Computed values

Within r2SCAN with semicore states, a Zn atom (bonded to 4 O at 1.94 to 2.10 Å) in non-crystalline In–Ga–Zn oxide with [In]:[Ga]:[Zn] = 2:3:1 (defect-free, quenched sample 4) (remark: such values missed their lab check; a learned potential made the glass) is found to have a nuclear quadrupole coupling constant C_Q of ⁶⁷Zn of 23.0 MHz. Within PBEsol, the band of the O-H stretch of hydrogen-bonded OH bonded to Si (one mode per cell) at the reacting site before the step O-HfCl3* + N2H4 → O-HfCl2(NHNH2)* + HCl (earlier: HfCl4 binds at O-H and loses Cl as HCl) on α-cristobalite SiO2(101) with 4.9 single silanols per nm² (1.6 nm² cell) (remark: not checked against measurements) is found to have an infrared intensity per cell for polarization perpendicular to the surface of 130 km/mol.